Calculated properties

formula; symmetry; functional; remark; result
SrAuZnSn2; I-4m2; r2SCAN meta-GGA; -; "imaginary part of the interband dielectric function at 3 eV 14; imaginary part of the interband dielectric function at 5 eV 4.8"
wurtzite BeO; P63mc; r2SCAN meta-GGA; -; "electron density-of-states effective mass 0.59 mₑ; effective density of states in the conduction band at 300 K 1.1e+19 cm⁻³; energy difference between the first and second conduction bands 4.05 eV; hole effective mass mh* 1.8 mₑ; valence-band density-of-states effective mass 2.5 mₑ; effective density of states for holes at T = 300 K 9.8e+19 cm⁻³"
C7H8N6O2S; P-1; r²SCAN+rVV10; -; "stiffness coefficient c44 11.0 GPa; stiffness coefficient c55 12.0 GPa; stiffness coefficient c66 11.7 GPa; stiffness coefficient c14 -3.9 GPa; stiffness coefficient c15 -8.1 GPa; stiffness coefficient c16 6.2 GPa"
InAlIrO6; P-31c; r2SCAN meta-GGA; -; "modulus of the Ir atomic spin moment with SO coupling 0.97 μB; modulus of the O atomic spin moment with SO coupling 0.15 μB"
Sc4Zr; I4/m; r2SCAN meta-GGA; -; "scandium 3d density of states at the Fermi energy per eV per scandium atom 0.93; zirconium 4d density of states at the Fermi energy per eV per zirconium atom 1.12"
Ba3Co(CN)3; P63/m; r2SCAN meta-GGA; -; "electron density-of-states effective mass 1.0 mₑ; effective density of states in the conduction band at 300 K 2.6e+19 cm⁻³; energy difference between the first and second conduction bands 0.48 eV; hole effective mass mh* 1.7 mₑ; valence-band density-of-states effective mass 5.1 mₑ; effective density of states for holes at T = 300 K 2.9e+20 cm⁻³"
TiPd2Au; Pmmn; r2SCAN meta-GGA; -; "position of the reflectivity dip 530 nm; R_min at the reflectivity dip 53 %"
C10H11Cl5N2Re; P21/m; r²SCAN+rVV10 shifted to the HSE06 gap; -; "refractive index along the b axis at 589 nm 1.77; RI at 589 nm (43° from the c axis) 1.94; principal refractive index at 589 nm (30° from a) 1.96"
Sc5Pt4Cu; P4/mmm; r2SCAN meta-GGA; -; E_form -1.11 eV atom⁻¹
CuSeO3; Pbca; r²SCAN shifted to the HSE06 gap; -; "refractive index n (λ → ∞) 2.02; optical permittivity ε_opt 4.07; index of refraction at 589 nm 2.09; birefringence Δn at long wavelengths 0.302; birefringence Δn at 589 nm 0.360; Abbe value 16"
AgAu10Ga2; Fmmm; r2SCAN meta-GGA; -; "minimum Au–Ga interatomic distance 2.64 Å; minimum Ag–Au interatomic distance 2.77 Å; distance between nearest gold atoms 2.81 Å"
vulcanite CuTe; Pmmn; r²SCAN+rVV10; metallic, and in good metals electrons carry most of the heat; "electronic contribution to the thermal conductivity (WF law, PBEsol with SOC, 300 K) 23 W/mK; bulk/shear modulus ratio 1.81; longitudinal sound velocity 2.69 km/s; transverse sound velocity 1.52 km/s; Debye-averaged speed of sound 1.69 km/s; Debye temperature θD 178 K; κL,min 0.40 W/mK"